Calculated properties

weberite-type La3TaO7 (Cmcm), -2% uniaxial strain along [010]; r²SCAN; energy relative to the unstrained cell 2.755 meV/atom; uniaxial stress, positive in tension -2.973 GPa
ScGaAlN3 (I4mm), +1.6% [001] uniaxial strain; PET-OMat-S (machine-learned potential); energy relative to the unstrained cell 1.757 meV/atom; uniaxial stress, positive in tension 3.374 GPa
rutile-type OsO2, +1.8% shear deformation between [110] and [001]; SevenNet-0 (machine-learned potential); energy relative to the unstrained cell 0.589 meV/atom; shear stress 1.004 GPa
CdSnS2 (C2/m), (001) biaxial strain, ε = +2.4%; r²SCAN+SOC; energy relative to the unstrained cell 8.825 meV/atom; mean in-plane stress, positive in tension 2.539 GPa
LiO (P42/mnm), +1.6% uniaxial strain along [100]; BLYP; energy relative to the unstrained cell 0.098 meV/atom; uniaxial stress, positive in tension 0.265 GPa
GaAl7N8 (Cmmm), (001) biaxial strain, ε = +2%; r²SCAN; energy relative to the unstrained cell 13.95 meV/atom; mean in-plane stress, positive in tension 13.13 GPa
KGeO6I (P312), +2.4% [1-100] uniaxial strain; r²SCAN; energy relative to the unstrained cell 4.063 meV/atom; uniaxial stress, positive in tension 3.712 GPa
Cr2Co (Fd-3m), (111) biaxial strain, ε = -1%; LDA; energy relative to the unstrained cell 2.985 meV/atom; mean in-plane stress, positive in tension -4.245 GPa